DFT results

1. layered hexagonal (held flat) Al0.75Sc0.25N with B on 8.33% of the cation sites, clamped to the wurtzite phase's (0001) plane at +2% biaxial strain, one quasi-random Al32Sc12B4N48 cell: r²SCAN+rVV10 (remark: not checked against measurements) total energy relative to the wurtzite-structure film 142.4 meV per formula unit
2. AlN, layered hexagonal, buckling suppressed by constraint, Sc dopant on 25% of cation sites, epitaxially strained to the (0001) plane of the wurtzite phase at +3% biaxial strain, single Al$_{36}$Sc$_{12}$N$_{48}$ SQS: DFT (LDA) (remark: not checked against measurements) total energy relative to the wurtzite-structure film 60.3 meV per formula unit
3. AlN, layered hexagonal, buckling suppressed by constraint, Sc dopant on 16.7% of cation sites, epitaxially strained to the (0001) plane of the wurtzite phase at +3% biaxial strain, single Al$_{40}$Sc$_{8}$N$_{48}$ SQS: HSE06 on r²SCAN+rVV10 geometries (remark: not checked against measurements) total energy relative to the wurtzite-structure film 134.3 meV per formula unit
4. GaN, layered hexagonal, buckling suppressed by constraint, Sc dopant on 16.7% of cation sites, epitaxially strained to the (0001) plane of the wurtzite phase at 0% biaxial strain, single Ga$_{40}$Sc$_{8}$N$_{48}$ SQS: DFT (LDA) (remark: not checked against measurements) total energy relative to the wurtzite-structure film 443.6 meV per formula unit
5. AlN, layered hexagonal, buckling suppressed by constraint, Y dopant on 16.7% of cation sites, epitaxially strained to the (0001) plane of the wurtzite phase at -3% biaxial strain, single Al$_{40}$Y$_{8}$N$_{48}$ SQS: HSE06 on r²SCAN+rVV10 geometries (remark: not checked against measurements) total energy relative to the wurtzite-structure film 553.9 meV per formula unit
6. Al$_{0.75}$Sc$_{0.25}$N, layered hexagonal, buckling suppressed by constraint, Y dopant on 16.7% of cation sites, epitaxially strained to the (0001) plane of the wurtzite phase at -1% biaxial strain, single Al$_{28}$Sc$_{12}$Y$_{8}$N$_{48}$ SQS: HSE06 on r²SCAN+rVV10 geometries (remark: not checked against measurements) total energy relative to the wurtzite-structure film 292.4 meV per formula unit
7. layered hexagonal (held flat) Al0.67Sc0.33N with La on 8.33% of the cation sites, clamped to the wurtzite phase's (0001) plane at +1% biaxial strain, one quasi-random Al28Sc16La4N48 cell: DFT (LDA) (remark: not checked against measurements) total energy relative to the wurtzite-structure film 207.0 meV per formula unit
8. layered hexagonal (held flat) GaN with La on 8.33% of the cation sites, clamped to the wurtzite phase's (0001) plane at -3% biaxial strain, one quasi-random Ga44La4N48 cell: DFT (LDA) (remark: not checked against measurements) total energy relative to the wurtzite-structure film 559.6 meV per formula unit
9. GaN, layered hexagonal, buckling suppressed by constraint, Sc dopant on 41.7% of cation sites, epitaxially strained to the (0001) plane of the wurtzite phase at +2% biaxial strain, single Ga$_{28}$Sc$_{20}$N$_{48}$ SQS: r²SCAN+rVV10 (remark: not checked against measurements) total energy relative to the wurtzite-structure film 157.0 meV per formula unit
10. Al$_{0.75}$Sc$_{0.25}$N, layered hexagonal, buckling suppressed by constraint, La dopant on 16.7% of cation sites, epitaxially strained to the (0001) plane of the wurtzite phase at 0% biaxial strain, single Al$_{28}$Sc$_{12}$La$_{8}$N$_{48}$ SQS: HSE06 on r²SCAN+rVV10 geometries (remark: not checked against measurements) total energy relative to the wurtzite-structure film 308.1 meV per formula unit
11. layered hexagonal (held flat) Al0.67Sc0.33N with B on 8.33% of the cation sites, clamped to the wurtzite phase's (0001) plane at -3% biaxial strain, one quasi-random Al28Sc16B4N48 cell: DFT-r2SCAN (remark: not checked against measurements) total energy relative to the wurtzite-structure film 316.1 meV per formula unit
12. GaN, layered hexagonal, buckling suppressed by constraint, Lu dopant on 16.7% of cation sites, epitaxially strained to the (0001) plane of the wurtzite phase at +3% biaxial strain, single Ga$_{40}$Lu$_{8}$N$_{48}$ SQS: DFT-r2SCAN (remark: not checked against measurements) total energy relative to the wurtzite-structure film 321.5 meV per formula unit
13. Al$_{0.75}$Sc$_{0.25}$N, layered hexagonal, buckling suppressed by constraint, Ga dopant on 8.33% of cation sites, epitaxially strained to the (0001) plane of the wurtzite phase at -3% biaxial strain, single Al$_{32}$Sc$_{12}$Ga$_{4}$N$_{48}$ SQS: DFT-r2SCAN (remark: not checked against measurements) total energy relative to the wurtzite-structure film 555.7 meV per formula unit
14. GaN, layered hexagonal, buckling suppressed by constraint, Y dopant on 33.3% of cation sites, epitaxially strained to the (0001) plane of the wurtzite phase at -1% biaxial strain, single Ga$_{32}$Y$_{16}$N$_{48}$ SQS: HSE06 on r²SCAN+rVV10 geometries (remark: not checked against measurements) total energy relative to the wurtzite-structure film 363.5 meV per formula unit
15. ZnO with the flat-layer hexagonal structure, held unbuckled, ε$_{xx}$ = ε$_{yy}$ = -1% referred to the wurtzite phase's (0001) plane: r²SCAN+rVV10 (remark: not checked against measurements) total energy relative to the wurtzite-structure film 313.3 meV per formula unit
16. AlN, layered hexagonal, buckling suppressed by constraint, In dopant on 16.7% of cation sites, epitaxially strained to the (0001) plane of the wurtzite phase at +2% biaxial strain, single Al$_{40}$In$_{8}$N$_{48}$ SQS: HSE06 on r²SCAN+rVV10 geometries (remark: not checked against measurements) total energy relative to the wurtzite-structure film 365.2 meV per formula unit
17. layered hexagonal (held flat) AlN with Sc on 8.33% of the cation sites, clamped to the wurtzite phase's (0001) plane at -1% biaxial strain, one quasi-random Al44Sc4N48 cell: DFT-PBEsol (remark: not checked against measurements) total energy relative to the wurtzite-structure film 418.0 meV per formula unit
18. GaN, layered hexagonal, buckling suppressed by constraint, Sc dopant on 50% of cation sites, epitaxially strained to the (0001) plane of the wurtzite phase at -1% biaxial strain, single Ga$_{24}$Sc$_{24}$N$_{48}$ SQS: HSE06 on r²SCAN+rVV10 geometries (remark: not checked against measurements) total energy relative to the wurtzite-structure film 239.0 meV per formula unit
19. AlN, layered hexagonal, buckling suppressed by constraint, Lu dopant on 33.3% of cation sites, epitaxially strained to the (0001) plane of the wurtzite phase at -2% biaxial strain, single Al$_{32}$Lu$_{16}$N$_{48}$ SQS: DFT (LDA) (remark: not checked against measurements) total energy relative to the wurtzite-structure film 431.2 meV per formula unit
20. AlN, layered hexagonal, buckling suppressed by constraint, B dopant on 8.33% of cation sites, epitaxially strained to the (0001) plane of the wurtzite phase at 0% biaxial strain, single Al$_{44}$B$_{4}$N$_{48}$ SQS: DFT (LDA) (remark: not checked against measurements) total energy relative to the wurtzite-structure film 385.6 meV per formula unit
21. layered hexagonal (held flat) Al0.75Sc0.25N with La on 8.33% of the cation sites, clamped to the wurtzite phase's (0001) plane at 0% biaxial strain, one quasi-random Al32Sc12La4N48 cell: r²SCAN+rVV10 (remark: not checked against measurements) total energy relative to the wurtzite-structure film 342.5 meV per formula unit
22. GaN, layered hexagonal, buckling suppressed by constraint, Gd dopant on 16.7% of cation sites, epitaxially strained to the (0001) plane of the wurtzite phase at -3% biaxial strain, single Ga$_{40}$Gd$_{8}$N$_{48}$ SQS: DFT-r2SCAN (remark: not checked against measurements) total energy relative to the wurtzite-structure film 515.3 meV per formula unit
23. GaN, layered hexagonal, buckling suppressed by constraint, In dopant on 33.3% of cation sites, epitaxially strained to the (0001) plane of the wurtzite phase at 0% biaxial strain, single Ga$_{32}$In$_{16}$N$_{48}$ SQS: r²SCAN+rVV10 (remark: not checked against measurements) total energy relative to the wurtzite-structure film 519.8 meV per formula unit
24. layered hexagonal (held flat) Al0.67Sc0.33N with La on 16.7% of the cation sites, clamped to the wurtzite phase's (0001) plane at +3% biaxial strain, one quasi-random Al24Sc16La8N48 cell: DFT (LDA) (remark: not checked against measurements) total energy relative to the wurtzite-structure film 109.2 meV per formula unit
25. GaN, layered hexagonal, buckling suppressed by constraint, Lu dopant on 8.33% of cation sites, epitaxially strained to the (0001) plane of the wurtzite phase at +2% biaxial strain, single Ga$_{44}$Lu$_{4}$N$_{48}$ SQS: r²SCAN+rVV10 (remark: not checked against measurements) total energy relative to the wurtzite-structure film 418.2 meV per formula unit
26. layered hexagonal (held flat) AlN, clamped to the wurtzite phase's (0001) plane at 0% biaxial strain: DFT-PBEsol (remark: not checked against measurements) total energy relative to the wurtzite-structure film 397.0 meV per formula unit
27. layered hexagonal (held flat) AlN with B on 16.7% of the cation sites, clamped to the wurtzite phase's (0001) plane at -2% biaxial strain, one quasi-random Al40B8N48 cell: DFT-PBEsol (remark: not checked against measurements) total energy relative to the wurtzite-structure film 431.7 meV per formula unit
28. layered hexagonal (held flat) AlN with Lu on 8.33% of the cation sites, clamped to the wurtzite phase's (0001) plane at 0% biaxial strain, one quasi-random Al44Lu4N48 cell: HSE06 on r²SCAN+rVV10 geometries (remark: not checked against measurements) total energy relative to the wurtzite-structure film 403.1 meV per formula unit
29. AlN, layered hexagonal, buckling suppressed by constraint, B dopant on 4.17% of cation sites, epitaxially strained to the (0001) plane of the wurtzite phase at -3% biaxial strain, single Al$_{46}$B$_{2}$N$_{48}$ SQS: DFT-r2SCAN (remark: not checked against measurements) total energy relative to the wurtzite-structure film 650.0 meV per formula unit
30. ZnO, layered hexagonal, buckling suppressed by constraint, Mg dopant on 33.3% of cation sites, epitaxially strained to the (0001) plane of the wurtzite phase at +2% biaxial strain, single Zn$_{32}$Mg$_{16}$O$_{48}$ SQS: DFT-r2SCAN (remark: not checked against measurements) total energy relative to the wurtzite-structure film 104.7 meV per formula unit